Task: estimate the PET-MAD-S 1.6 (machine-learned potential) result for Zr₂Pt₂Ga in C2/c, No. 15.
Answer: minimum optical phonon frequency ω_min at the Γ point (imaginary modes negative) 62.86 1/cm

Q: What does r2SCAN+SOC give for a (110) slab of MgLaZnIn in F4̄3m, No. 216 (thickness t = 12.8 Å) (remark: doubtful: it includes the strain energy of another functional's geometry)?
A: The surface energy per unit area is 0.80 J/m².

Task: estimate the HSE result for YCu₄Ga in Cmmm, No. 65.
Answer: average DOS within approximately ±0.4 eV of the Fermi level 0.366 states/eV per atom

Q: What does r²SCAN give for a neutral Pt-on-Rh antisite in Mg3RhPt2In3 in P31m (54-atom cell)?
A: The average DOS within approximately ±0.4 eV of the Fermi level is 0.408 states/eV per atom.

Task: estimate the r2SCAN+D3(BJ) result for Ru at the Nb position (Ru_Nb) in 2H-NbS₂ (1-in-8 replacement).
Answer: average DOS within approximately ±0.4 eV of the Fermi level 0.415 states/eV per atom

Q: What does HSE12s give for a (100) slab of Ti₅In₂Sb in I4/mmm, No. 139 (thickness t = 4.1 Å)?
A: The average DOS within approximately ±0.2 eV of the Fermi level is 0.585 states/eV per atom.

Q: What does HSE give for a (110)-oriented slab of IrRh₄ (around 8 Å thick, {210} surface in the parent cubic setting)?
A: The calculated band gap is 0.00 eV.

Q: What does mBEEF give for LaTiPO in P4/nmm?
A: The average DOS within approximately ±0.4 eV of the Fermi level is 0.450 states/eV per atom.